Simulation summary

With PBEsol+D3(BJ), we obtain for fluorite-type strontium chloride a theoretical VBM–CBM gap of 5.11 eV. Experimentally, it has a band gap of 7.5 eV.